Simulation summary

compound, symmetry, theory, result
rock salt TbTe, -, r²SCAN+rVV10, plasma frequency 6.08 eV; rms Fermi velocity 8.73 ×10⁵ m/s; resistivity times mean free path 12.0 ×10⁻¹⁶ Ω m²
Pd3Ag4Au2, C2/m, r²SCAN, plasma frequency 5.71 eV; rms Fermi velocity 9.29 ×10⁵ m/s; resistivity times mean free path 14.5 ×10⁻¹⁶ Ω m²; lowest plasma frequency 5.06 eV; highest plasma frequency 6.35 eV; resistivity times mean free path along best axis 11.8 ×10⁻¹⁶ Ω m²
Cs5IrO6, C2/m, r²SCAN, plasma frequency 0.77 eV; rms Fermi velocity 1.02 ×10⁵ m/s; resistivity times mean free path 97.6 ×10⁻¹⁶ Ω m²; lowest plasma frequency 0.37 eV; highest plasma frequency 1.14 eV; resistivity times mean free path along best axis 50.6 ×10⁻¹⁶ Ω m²
AuSnIrSe3, Cmcm, r²SCAN, plasma frequency 1.67 eV; rms Fermi velocity 2.37 ×10⁵ m/s; resistivity times mean free path 47.3 ×10⁻¹⁶ Ω m²; lowest plasma frequency 1.48 eV; highest plasma frequency 1.90 eV; resistivity times mean free path along best axis 39.1 ×10⁻¹⁶ Ω m²
YPd2Al2, P4/nmm, r²SCAN, plasma frequency 5.17 eV; rms Fermi velocity 5.45 ×10⁵ m/s; resistivity times mean free path 10.7 ×10⁻¹⁶ Ω m²; lowest plasma frequency 4.06 eV; highest plasma frequency 5.64 eV; resistivity times mean free path along best axis 8.83 ×10⁻¹⁶ Ω m²
Ca5YS6, C2/m, r²SCAN, plasma frequency 2.91 eV; rms Fermi velocity 6.08 ×10⁵ m/s; resistivity times mean free path 36.0 ×10⁻¹⁶ Ω m²; lowest plasma frequency 2.80 eV; highest plasma frequency 3.07 eV; resistivity times mean free path along best axis 32.6 ×10⁻¹⁶ Ω m²
Sc4TiTa3N8, R-3m, r²SCAN, plasma frequency 6.06 eV; rms Fermi velocity 6.78 ×10⁵ m/s; resistivity times mean free path 9.61 ×10⁻¹⁶ Ω m²; lowest plasma frequency 4.97 eV; highest plasma frequency 6.53 eV; resistivity times mean free path along best axis 8.37 ×10⁻¹⁶ Ω m²
CuRu2O6, C2, r²SCAN+U, plasma frequency 0.76 eV; rms Fermi velocity 1.28 ×10⁵ m/s; resistivity times mean free path 120 ×10⁻¹⁶ Ω m²; lowest plasma frequency 0.57 eV; highest plasma frequency 0.95 eV; resistivity times mean free path along best axis 77.9 ×10⁻¹⁶ Ω m²